## CuAu-ordered GaSb0.5As0.5, H_i center
HSE06 results
remark: further charges may be stable
transition level above valence band (+1/-1): 0.60 eV
transition level below conduction band (+1/-1): 0.06 eV

## CdI2-type HfSe2, Nb_Hf center
HSE06 results
transition level above valence band (+1/0): 0.41 eV
transition level below conduction band (+1/0): 0.77 eV
transition level above valence band (0/-1): 0.86 eV
transition level below conduction band (0/-1): 0.32 eV

## Bi2AsS2 in C2/m, V_As center
HSE06 results
transition level above valence band (+1/0): 0.49 eV
transition level below conduction band (+1/0): 0.19 eV
transition level above valence band (0/-1): 0.49 eV
transition level below conduction band (0/-1): 0.19 eV

## B6As in R-3m, Se_As center
HSE06 results
remark: further charges may be stable
transition level above valence band (+1/0): 2.34 eV
transition level below conduction band (+1/0): 1.07 eV

## monoclinic ZrO2 in P21/c, Ga on Zr's site next to Ti on Zr's site
HSE06 results
remark: the host may rearrange around Ga_Zr–Ti_Zr(+1); the host may rearrange around Ga_Zr–Ti_Zr(+2); a level of Ga_Zr–Ti_Zr may be missing
transition level above valence band (+2/+1): 0.33 eV

## Si5O(PO4)6 in R-3, Si_i center
r2SCAN with HSE06 band edges results
transition level above valence band (+4/+2): 0.56 eV

## Li2O (lithium oxide) in Fm-3m, vanadium on the lithium site
r2SCAN with HSE06 band edges results
transition level above valence band (+4/+3): 0.23 eV

## Ag4HgGe2S7 in Cc, Ge vacancy, site 4a at 0.35 0.33 0.78
HSE06 results
remark: further charges may be stable
transition level above valence band (+2/+1): 0.70 eV
transition level below conduction band (+2/+1): 0.92 eV
transition level above valence band (+1/0): 0.77 eV
transition level below conduction band (+1/0): 0.85 eV
transition level below conduction band (0/-2): 0.43 eV

## Ca3In2As4 (calcium indium arsenide) in Pnnm, As_In center
HSE06 results
transition level above valence band (+1/0): 0.11 eV
transition level below conduction band (+1/0): 0.76 eV

## BaMgO2 in P4/nmm, Mn on Mg's site
r2SCAN with HSE06 band edges results
transition level above valence band (+3/+2): 0.35 eV

## RhSbS3 in Pnma, N on S's site, site 4c at 0.3 0.25 0.21
HSE06 results
transition level above valence band (0/-1): 0.07 eV
transition level below conduction band (0/-1): 1.17 eV

## Si-I, V_Si center
r2SCAN with HSE06 band edges results
remark: In silicon the first supercell misses the pairing of the vacancy's bonds. The larger one starts from its structures, and may miss that too, so +1 can come out stable, which it isn't
transition level above valence band (0/-1): 0.85 eV
transition level below conduction band (0/-1): 0.30 eV

## Ag2HgSnSe3S in Cm, V_Se center, 2a (0.65, 0, 0.22)
DD-RSH-CAM results
remark: further charges may be stable
transition level above valence band (+2/0): 0.31 eV
transition level below conduction band (+2/0): 0.44 eV

## orthorhombic Ca2Ge, V_Ge center
HSE06 results
remark: further charges may be stable
transition level above valence band (+2/+1): 0.46 eV
transition level below conduction band (+2/+1): 0.28 eV
transition level above valence band (+1/0): 0.69 eV
transition level below conduction band (+1/0): 0.05 eV

## hafnon (HfSiO4), (La_Hf–Al_Si) defect complex
r2SCAN results
remark: the host may rearrange around Al_Si–La_Hf(+1); Al_Si–La_Hf can rearrange into a lower defect
transition level above valence band (+1/0): -0.15 eV

## AlSnSbO6 in P-31c, Nb_Sn center
r2SCAN with HSE06 band edges results
remark: further charges may be stable
transition level above valence band (+1/0): 3.18 eV
transition level below conduction band (+1/0): 0.38 eV

## GeNb2Te4 in P21/c, interstitial H
HSE06 results
transition level above valence band (+1/0): 0.08 eV
transition level below conduction band (+1/0): 0.16 eV

## Cu3PSe4 in #121, Tm substitutional on Cu, Wyckoff position 2a (0, 0, 0)
HSE06 results
remark: further charges may be stable; 4f levels left out
transition level above valence band (+2/0): 0.48 eV
transition level below conduction band (+2/0): 0.47 eV

## SrIn2S4 (strontium indium sulfide) in Fddd, In_S center, Wyckoff site 32h, x = 0.02, y = -0.0, z = 0.66
r2SCAN+rVV10 with HSE06 band edges results
transition level above valence band (+3/+2): 1.04 eV
transition level below conduction band (+3/+2): 2.18 eV
transition level above valence band (+2/+1): 1.08 eV

## CdO (cadmium oxide) in Fm-3m, V_Cd center
HSE06 results
transition level above valence band (+3/+2): 0.18 eV
transition level below conduction band (+3/+2): 0.72 eV

## YSc5N6 in C2/m, Y vacancy
HSE06 results
transition level above valence band (+3/-3): 0.32 eV
transition level below conduction band (+3/-3): 0.64 eV

## β-NaGaO2, Ga_i center
HSE06 results
transition level above valence band (+3/+1): 2.76 eV
transition level below conduction band (+3/+1): 1.89 eV

## zincblende BAs, As_i center
HSE06 results
transition level above valence band (+1/0): 0.36 eV
transition level below conduction band (+1/0): 1.47 eV
transition level above valence band (0/-1): 0.94 eV
transition level below conduction band (0/-1): 0.89 eV

## rhombohedral LaAlO3 in R-3c, N on O's site next to a vacancy of Al
r2SCAN results
transition level above valence band (+2/+1): 0.97 eV
transition level above valence band (+1/-3): 1.74 eV
transition level above valence band (-3/-4): 2.12 eV